## Cd3SeTe2 in P3m1
PET-MAD-S 1.6 (machine-learned potential) results
frequency of the lowest Γ-point optical mode (negative values denote imaginary frequencies): 24.17 cm⁻¹

## Sb3AsSe3 in R3m
DFT (PBEsol) results
frequency of the lowest Γ-point optical mode (negative values denote imaginary frequencies): 36.48 cm⁻¹

## ZnSiN2 in P3m1
PET-OMat-S (machine-learned potential) results
frequency of the lowest Γ-point optical mode (negative values denote imaginary frequencies): 165.7 cm⁻¹

## magnesium cadmium oxide Mg$_{3}$CdO$_{4}$ in Pm$\bar{3}$m, (110) plane strained biaxially by -1%
DFT (PBEsol) results
frequency of the lowest Γ-point optical mode (negative values denote imaginary frequencies): 132.8 cm⁻¹
average ε$_{∞}$: 3.925
directionally averaged long-wavelength refractive index: 1.981

## Hg5S4Te in I-4m2
DFT-LDA results
frequency of the lowest Γ-point optical mode (negative values denote imaginary frequencies): 10.98 cm⁻¹

## gallium monoarsenide (GaAs) in R$\bar{3}$m, constrained to the GaP lattice
DFT (PBEsol) results
frequency of the lowest Γ-point optical mode (negative values denote imaginary frequencies): 24.45 cm⁻¹

## Cd$_{3}$Se$_{2}$Te in P3m1, ε$_{biax}$ = +3% in the (0001) plane, all other strains zero
DFT (PBEsol) results
frequency of the lowest Γ-point optical mode (negative values denote imaginary frequencies): 30.16 cm⁻¹

## SbNbO$_{4}$ in P$\bar{1}$, constrained to the AsNbO$_{4}$ lattice
DFT (PBEsol) results
frequency of the lowest Γ-point optical mode (negative values denote imaginary frequencies): 53.24 cm⁻¹
average ε$_{∞}$: 6.157
directionally averaged long-wavelength refractive index: 2.481
measured: unstrained SbNbO4 (stibiocolumbite, Pna21): refractive index = 2.4588 (single crystal, at 589 nm, greatest principal value)

## Zn$_{2}$STe in P$\bar{4}$m2, (001) plane strained biaxially by -1%
DFT (PBE) results
frequency of the lowest Γ-point optical mode (negative values denote imaginary frequencies): 68.36 cm⁻¹

## intermetallic Ba$_{2}$AgAuBi$_{2}$ in P$\bar{6}$m2, -3% [0001] uniaxial strain
PET-OMat-S (machine-learned potential) results
frequency of the lowest Γ-point optical mode (negative values denote imaginary frequencies): 11.60 cm⁻¹

## boron nitride (BN) in P$\bar{6}$m2
rev-vdW-DF2 results
frequency of the lowest Γ-point optical mode (negative values denote imaginary frequencies): 48.73 cm⁻¹

## intermetallic TiNbRu$_{4}$Al$_{2}$ in P4/mmm
PET-OMat-S (machine-learned potential) results
frequency of the lowest Γ-point optical mode (negative values denote imaginary frequencies): 143.7 cm⁻¹

## intermetallic ZrTi$_{2}$ in P6/mmm, (0001) plane strained biaxially by +0.5%
DFT (PBEsol) results
frequency of the lowest Γ-point optical mode (negative values denote imaginary frequencies): 105.5 cm⁻¹

## CaCd2P2 in P-3m1
PET-OMAD-S (machine-learned potential) results
frequency of the lowest Γ-point optical mode (negative values denote imaginary frequencies): 75.13 cm⁻¹

## tin tungsten oxide Sn$_{2}$WO$_{5}$ in C2/m
PET-MAD-S 1.6 (machine-learned potential) results
frequency of the lowest Γ-point optical mode (negative values denote imaginary frequencies): 50.39 cm⁻¹

## zinc-blende cadmium(II) telluride, (001) plane strained biaxially by -0.75%
PBEsol+D3 results
frequency of the lowest Γ-point optical mode (negative values denote imaginary frequencies): 150.2 cm⁻¹